DFT results

Crystal & Space group & Case & Theory & Remark & Formation energy E_f [eV] \\
\hline
monoclinic In6As5Sb & #6 & neutral Sb interstitial, 24 atoms per supercell, pure elements as reference & BLYP+D3 & doubtful: it includes the strain energy of another functional's geometry & 3.77 \\
trigonal Hf2S2SeTe & #156 & neutral Hf vacancy (6-fold site), 24 atoms per supercell, pure elements as reference & r²SCAN & doubtful: it includes the strain energy of another functional's geometry & 6.95 \\
tetragonal Mo4YN5 & #123 & neutral N vacancy (4-fold site), 30 atoms per supercell, pure elements as reference & PET-OMat-S (machine-learned potential) & - & 1.66 \\
hexagonal Nb5Si3 & - & neutral interstitial H, 32-atom cell, Si-rich growth conditions & PET-MAD-S 1.6 (machine-learned potential) & - & -0.53 \\
tetragonal CdPbPF & #129 & neutral antisite Cd on the Pb sublattice, 32 atoms per supercell, pure elements as reference & LDA & doubtful: it includes the strain energy of another functional's geometry & 1.04 \\
Nb2CO & P-6m2 & neutral O interstitial, 36-atom cell, from the pure elements & GGA-PBE & - & -0.79 \\
tetragonal RbK2CsI2Br2 & #119 & neutral K vacancy (next to 4 Br and 2 I), 32 atoms per supercell, pure elements as reference & GGA-PBEsol & - & 4.48 \\
In2GaTe3 & Immm & neutral Te-on-In antisite, 30-atom cell, from the pure elements & GGA-PBE & - & 0.92 \\
monoclinic TiFeLiO4 & #5 & neutral O vacancy (site 3 of 4), 28 atoms per supercell, pure elements as reference & GGA-PBE & - & 2.70 \\
orthorhombic SnGeO4 & #31 & neutral O vacancy (next to 2 Ge and 1 Sn), 24 atoms per supercell, pure elements as reference & GGA-PBE & doubtful: it includes the strain energy of another functional's geometry & 3.55 \\
MoS3 & Imma & neutral Mo-on-S antisite (2-fold site), 32-atom cell, Mo-rich & PET-MAD-S 1.6 (machine-learned potential) & - & 2.43 \\
trigonal SnTiS2Te2 & #156 & neutral antisite Te on the S sublattice (next to 3 Sn), 24 atoms per supercell, pure elements as reference & GGA-PBEsol & doubtful: it includes the strain energy of another functional's geometry & 0.67 \\
tetragonal WCaBa2O6 & #87 & neutral Ba vacancy, 30 atoms per supercell, pure elements as reference & GGA-PBE & doubtful: it includes the strain energy of another functional's geometry & 8.79 \\
orthorhombic Li2SiO3 & #36 & neutral O interstitial, 48 atoms per supercell, pure elements as reference & PW91 & doubtful: it includes the strain energy of another functional's geometry & 2.23 \\
rhombohedral Al4CuPt & #166 & neutral Cu interstitial, 24 atoms per supercell, pure elements as reference & AM05 & doubtful: it includes the strain energy of another functional's geometry & -0.42 \\
hexagonal MoSSe & #187 & neutral antisite Se on the Mo sublattice (next to 6 S), 24 atoms per supercell, pure elements as reference & optB88-vdW & - & 6.06 \\
tetragonal AlRu2Ti & #123 & neutral Ru vacancy, 32 atoms per supercell, pure elements as reference & GGA-PBEsol & - & 2.37 \\
fluorite-type CuAl2 & #225 & neutral Al vacancy, 48-atom cell, Cu-rich growth conditions & PW91 & doubtful: it includes the strain energy of another functional's geometry & 1.81 \\
tetragonal K5Te3 & #87 & neutral interstitial Li, 32-atom cell, K-rich growth conditions & r²SCAN & doubtful: it includes the strain energy of another functional's geometry & -1.09 \\
zinc-blende AlAs & F-43m & neutral Al-on-As antisite, 54-atom cell, As-rich & GGA-PBEsol & doubtful: it includes the strain energy of another functional's geometry & 4.58 \\
orthorhombic CdMgSSe & #25 & neutral Mg vacancy (site 1 of 3), 24 atoms per supercell, pure elements as reference & GGA-PBEsol & - & 4.93 \\
orthorhombic Hf4CN2 & #67 & neutral Hf vacancy (next to 4 N), 28 atoms per supercell, pure elements as reference & GGA-PBEsol & - & 2.85 \\
rhombohedral GaAl2InO6 & #146 & neutral In vacancy, 40 atoms per supercell, pure elements as reference & GGA-PBE & - & 7.41 \\
monoclinic TaAs2 & #12 & neutral As vacancy (5-fold site), 36-atom cell, As-rich growth conditions & PET-MAD-S 1.6 (machine-learned potential) & - & 2.87 \\
triclinic Na2H6SeSO10 & #1 & neutral S interstitial, 40 atoms per supercell, pure elements as reference & GGA-PBEsol & - & 0.34 \\
trigonal Zn2Hg2S3Se & #156 & neutral antisite Zn on the Hg sublattice (next to 1 S and 3 Se), 32 atoms per supercell, pure elements as reference & GGA-PBEsol & - & -1.23 \\
orthorhombic MoWVSi6 & #42 & neutral antisite W on the Si sublattice (next to 3 Mo, 5 Si, 1 V and 1 W), 27 atoms per supercell, pure elements as reference & r2SCAN+SOC & doubtful: it includes the strain energy of another functional's geometry & 2.78 \\
jacutingaite HgPt2Se3 & - & neutral Hg vacancy, 36 atoms per supercell, pure elements as reference & r²SCAN & doubtful: it includes the strain energy of another functional's geometry & 0.66 \\
RhTe2 & Pa-3 & neutral Te vacancy, 24-atom cell, Te-rich & GGA-PBEsol & - & 2.06 \\
HfN & P63/mmc & neutral Hf vacancy, 36-atom cell, Hf-rich & SevenNet-0 (machine-learned potential) & - & 3.22 \\
trigonal In6PAs5 & #156 & neutral As vacancy (site 4 of 5), 36 atoms per supercell, pure elements as reference & GGA-PBEsol & - & 2.41 \\
YMg2 Laves phase & - & neutral Mg vacancy (site 1 of 2), 36-atom cell, Y-rich growth conditions & optB88-vdW & doubtful: it includes the strain energy of another functional's geometry & 1.14 \\